First-principles data

the gas-phase dissociative electron attachment e⁻ + GeMe3(O2CH) → GeMe3⁻ + O2CH by CCSD(T)//ωB97X-D3(BJ) (remark: not checked against measurements) => 0 K thermochemical threshold energy 3.49 eV
the gas-phase dissociative electron attachment e⁻ + La(SiMe3)Cl2 → La(SiMe3)Cl + Cl⁻ by r²SCAN-D4//ωB97X-D3(BJ) (remark: not checked against measurements) => 0 K thermochemical threshold energy 1.87 eV
dissociative (e,2e) reaction of gas-phase MgH(NiPr2) leading to neutral Mg(NiPr2) and the H⁺ ion by CCSD(T)//ωB97X-D3(BJ) (remark: not checked against measurements) => 0 K thermochemical threshold energy 16.63 eV
the gas-phase ion-pair formation e⁻ + Se(NMe2)(OH) → Se(OH)⁻ + NMe2⁺ (rearranged) + e⁻ by ωB97M-V//ωB97X-D3(BJ) (remark: not checked against measurements) => 0 K thermochemical threshold energy 6.25 eV